Calculated properties

crystal; space group; case; functional; remark; result
CuPt2Co; No. 47; (110) surface, d_slab = 6.5 Å; r2SCAN; -; work function Φ 5.11 eV
Si2GeN4; No. 11; (010) surface, d_slab = 7.4 Å; MACE-MPA-0 (machine-learned potential); -; surface energy 2.29 J/m^2
SnPbSTe; No. 160; substitutional arsenic impurity at the tellurium site (AsTe), 1 out of 7; PBEsol; -; "calculated maximum bandgap in the neighbourhood of the Fermi energy 0.212 eV; calculated energy of the lowest unoccupied state relative to the highest occupied state 0.000 eV"
NiVSi; No. 216; (110) surface, d_slab = 7.7 Å; PBEsol; -; surface energy 2.17 J/m^2
AuCu3-type In3Y; -; -; PBEsol; doubtful; ⟨vF⟩ 6.402 10⁵ m/s
GaAuTe2; No. 160; -; MACE-MPA-0 (machine-learned potential); -; V/N 32.0 Å³/atom
CdSbS2Br; C2/m; (010) surface, 5.9 Å film; PBEsol; -; surface energy 0.53 J/m^2
SnMg2; -; (111) film, around 12 Å in thickness; r2SCAN; -; ionization energy 3.46 eV